At the DFT-HSE06 level, the Sn(Ga)–N(As) complex in gallium arsenide (charge 0, spin 1/2, about C3v symmetry, nucleus: As with 4 Ga at 2.46 Å, 8.27 Å from the atom with the most spin, mean of 3 alike) (remark: the isotropic part lacks core polarization; in a test radical the isotropic part was over 25% off the all-electron value) shows a principal HFCC A(⁷⁵As), smallest in magnitude of 49.9 MHz, an arsenic-75 hyperfine tensor eigenvalue with the middle absolute value of 51.2 MHz and a principal HFCC A(⁷⁵As), greatest in magnitude of 65.3 MHz.